DFT results

We ran CHGNet 0.3.0 (machine-learned potential) on the (11-20) face of UBi2O6 (space group P-3m1, no. 164) (7.8 Å thick) and found that its surface energy σ is 0.31 J/m².
When Bi4STe4Se (space group Cm, no. 8) is calculated with HSE06+D3, the V/N is 32.4 Å³/atom.
When Mo substituting for Ta (site 5 of 7) in Ta7WC4 (space group Pm) (1 in 14) is calculated with HSE06, the electronic DOS in a window of about ±0.4 eV centered on the Fermi energy is 0.282 states/eV per atom.
When TiNi2Si2 (space group I4/mmm, no. 139) is calculated with PBEsol, the electronic DOS in a window of about ±0.4 eV centered on the Fermi energy is 0.681 states/eV per atom.
We ran M05 on NaHgBiF6 (space group P3, no. 143) and found that its calculated maximum gap around the Fermi energy is 5.943 eV and its calculated electronic gap between occupied and empty levels is 5.943 eV.
We ran HSE06 on V_In^{0} (4-fold site) in CuIn4MnSe8 (space group R3m, no. 160) (28-atom simulation cell) and found that its net spin magnetic moment per cell is 5.006 Bohr magnetons and its largest on-site spin moment is 3.998 Bohr magnetons.
When Mo substituting for Hf (3-fold site) in Hf3C2Si (space group P63/mmc) (1 in 18) is calculated with MS0 (remark: doubtful: it includes the strain energy of another functional's geometry), the ΔE_sub is 1.69 eV.
When the (1 0 0) face of HfTaC2 (space group P4/nmm, no. 129) (6.4 Å thick) is calculated with HSE06 (remark: doubtful: it includes the strain energy of another functional's geometry), the surface energy σ is 3.75 J/m².